Simulation summary

Compound	System	Functional	Remark	Result
scission of surface-bound CH3N(CH2)CH2 into surface-bound CH3NCH2 and CH2 on the Al/Sc termination of Al3Sc(111)	-	rev-vdW-DF2	not checked against measurements	Δ_rE for separately adsorbed species -0.87 eV
(-111) face of bare monoclinic ZrO2	ordered monolayer of the carboxylic acid C11H5F17O2 (R-COOH → RCOO* + H*, R = 1H,1H,2H,2H-perfluorodecyl, H* on a surface anion), 3.38 molecules per nm², 3 per cell	optB88-vdW on rev-vdW-DF2 geometries	not checked against measurements	monolayer formation energy per molecule from the uncoated substrate and the vapor (negative values favorable) -3.35 eV
a shorted capacitor of polar (Pca21) Hf0.5Zr0.5O2 (111) between Ru(0001) electrodes	6 cation planes thick, ordered alloy, hcp Ru strained to fit the film, abrupt single-domain model, polarization counted from cubic fluorite, with Ta in place of all the outermost cations and 1/2 O added for each outermost cation at its top interface	r2SCAN+rVV10	not checked against measurements; such voltages were far off in lab checks, mostly with the wrong sign	(φ_n^top − φ_n^bottom)/e at zero displacement field -0.59 V
amorphous oxide with a metal composition of In:Ga:Zn = 2:1:1	H atom (neighbours Zn at 1.73 Å (which has 3 O), In at 1.95 Å (4 O), In at 2.28 Å (5 O); nearest O at 2.87 and 2.89 Å) at an O vacancy holding one H (charge -1; as H on metal; the missing O was bonded to 3 In and 1 Zn; nearest metals Zn at 1.9 Å, In at 2.2 Å, In at 2.2 Å, In at 2.8 Å and Zn at 3.5 Å)	LAK on r2SCAN geometries	such values missed their lab check, which had only other elements; a learned potential made the glass; it may ionize in a larger cell; metals trap two of the electrons, and in HSE06 such forms are almost never as stable as charge +1	²H QCC (C_Q) 0.041 MHz; quadrupolar asymmetry 0.65